{"formula": "Sb2OSe2", "sg": "C2/m", "case": "scheme: MBD-FI, parts: layers", "xc": "HSE06+TS (on r²SCAN+rVV10's structures)", "exfoliation energy from HSE06 with the Tkatchenko–Scheffler correction [meV/Å²]": 20.4}